orthorhombic scandium orthophosphate (ScPO₄) in Cmcm | SevenNet-l3i5+D3(BJ) (machine-learned potential) | G_VRH: 57.40 GPa | VRH Young's modulus: 141.9 GPa | Poisson's ratio from the Hill-averaged bulk and shear moduli: 0.236 | polycrystalline longitudinal sound velocity: 7.131 km s⁻¹ | S-wave velocity of the polycrystalline material: 4.191 km s⁻¹ | Debye temperature from elastic constants: 606.6 K
FeNi5Au2N2 in I4/mmm | PET-OMat-S (machine-learned potential) | G_VRH: 62.91 GPa | VRH Young's modulus: 169.9 GPa | stiffness matrix element C11: 267.5 GPa | stiffness matrix element C12: 159.3 GPa | stiffness matrix element C13: 141.4 GPa | stiffness matrix element C33: 286.2 GPa